Calculated properties

G0W0@ωB97X-D3(BJ)//ωB97X-D3(BJ) run on gaseous Mn(EtCp)2, name: bis(ethylcyclopentadienyl)manganese (remark: not checked against measurements; a ground state's spin is unsure) finished: binding energy of the occupied level numbered 1 from the HOMO, degenerate sets counted once = 6.3 eV, binding energy of the occupied level numbered 2 from the HOMO, degenerate sets counted once = 6.7 eV, binding energy of the occupied level numbered 3 from the HOMO, degenerate sets counted once = 7.1 eV, binding energy of the occupied level numbered 4 from the HOMO, degenerate sets counted once = 7.6 eV, binding energy of the occupied level numbered 5 from the HOMO, degenerate sets counted once = 8.0 eV, binding energy of the occupied level numbered 6 from the HOMO, degenerate sets counted once = 8.4 eV
G0W0@ωB97X-D3(BJ)//ωB97X-D3(BJ) run on gaseous SiCl2(py), name: dichloro(pyridine)silicon finished: binding energy of the occupied level numbered 1 from the HOMO, degenerate sets counted once = 8.2 eV, binding energy of the occupied level numbered 2 from the HOMO, degenerate sets counted once = 10.5 eV, binding energy of the occupied level numbered 3 from the HOMO, degenerate sets counted once = 11.0 eV, binding energy of the occupied level numbered 4 from the HOMO, degenerate sets counted once = 11.1 eV, binding energy of the occupied level numbered 5 from the HOMO, degenerate sets counted once = 11.7 eV, binding energy of the occupied level numbered 6 from the HOMO, degenerate sets counted once = 11.8 eV
G0W0@ωB97X-D3(BJ)//ωB97X-D3(BJ) run on gaseous ZnEt(nBu), name: butyl(ethyl)zinc finished: binding energy of the occupied level numbered 1 from the HOMO, degenerate sets counted once = 8.7 eV
G0W0@ωB97X-D3(BJ)//ωB97X-D3(BJ) run on gaseous MoF5, name: molybdenum pentafluoride (remark: not checked against measurements) finished: binding energy of the occupied level numbered 1 from the HOMO, degenerate sets counted once = 10.5 eV, binding energy of the occupied level numbered 2 from the HOMO, degenerate sets counted once = 15.0 eV, binding energy of the occupied level numbered 3 from the HOMO, degenerate sets counted once = 15.2 eV, binding energy of the occupied level numbered 4 from the HOMO, degenerate sets counted once = 15.5 eV, binding energy of the occupied level numbered 5 from the HOMO, degenerate sets counted once = 16.5 eV, binding energy of the occupied level numbered 6 from the HOMO, degenerate sets counted once = 16.8 eV
G0W0@ωB97X-D3(BJ)//ωB97X-D3(BJ) run on gaseous ZrF3(NH2), name: amidotrifluorozirconium (remark: not checked against measurements) finished: binding energy of the occupied level numbered 1 from the HOMO, degenerate sets counted once = 10.7 eV, binding energy of the occupied level numbered 2 from the HOMO, degenerate sets counted once = 13.8 eV, binding energy of the occupied level numbered 3 from the HOMO, degenerate sets counted once = 14.7 eV, binding energy of the occupied level numbered 4 from the HOMO, degenerate sets counted once = 15.2 eV, binding energy of the occupied level numbered 5 from the HOMO, degenerate sets counted once = 15.5 eV, binding energy of the occupied level numbered 6 from the HOMO, degenerate sets counted once = 15.9 eV
G0W0@ωB97X-D3(BJ)//ωB97X-D3(BJ) run on gaseous TeHEt, name: ethylhydridotellurium finished: binding energy of the occupied level numbered 1 from the HOMO, degenerate sets counted once = 8.1 eV
G0W0@ωB97X-D3(BJ)//ωB97X-D3(BJ) run on gaseous SnOF, name: fluorooxotin (remark: not checked against measurements) finished: binding energy of the occupied level numbered 1 from the HOMO, degenerate sets counted once = 10.7 eV, binding energy of the occupied level numbered 2 from the HOMO, degenerate sets counted once = 11.0 eV, binding energy of the occupied level numbered 3 from the HOMO, degenerate sets counted once = 11.5 eV, binding energy of the occupied level numbered 4 from the HOMO, degenerate sets counted once = 12.4 eV, binding energy of the occupied level numbered 5 from the HOMO, degenerate sets counted once = 13.4 eV, binding energy of the occupied level numbered 6 from the HOMO, degenerate sets counted once = 13.4 eV
G0W0@ωB97X-D3(BJ)//ωB97X-D3(BJ) run on gaseous InMe2(StBu), name: (tert-butanethiolato)dimethylindium finished: binding energy of the occupied level numbered 1 from the HOMO, degenerate sets counted once = 8.6 eV